Compound & System & Functional & Remark & Vacuum-level shift upon adsorption (vs. the adsorbate-free surface) [eV] \\
\hline
CH3-functionalized α-cristobalite SiO2(101) with 4.9 Si–CH3 sites/nm² & reacted ClF3 (split into ClF (with no bond to the surface), CH3F (with CH3 from the slab, with no bond to the surface) and F (on Si)), areal coverage of 0.61 per square nanometer & r2SCAN on r2SCAN+rVV10 geometries & other products may be lower & 0.39 \\
OH-terminated amorphous HfO2 (6.7 OH nm⁻²) & adsorbed product of the step O-H* + MoO2Cl2 → O-MoO2Cl* + HCl, areal coverage of 0.84 per square nanometer & r2SCAN on r2SCAN+rVV10 geometries & one small patch, and a learned potential made the glass; the product may have lower forms & 1.04 \\
unpassivated silicon (100) in the p(2×2) tilted-dimer structure & reacted CF3COOH (split into C2F3O2 (on Si) and H (on Si)), areal coverage of 0.85 per square nanometer & r2SCAN on r2SCAN+rVV10 geometries & other products may be lower & 0.40 \\
OH-terminated amorphous Al2O3 (7.2 OH nm⁻²) & intact adsorbed acetylacetone (enol), areal coverage of 0.90 per square nanometer & r2SCAN on r2SCAN+rVV10 geometries & one small patch, and a learned potential made the glass; the surface is metastable, as it has a lower form & -0.78 \\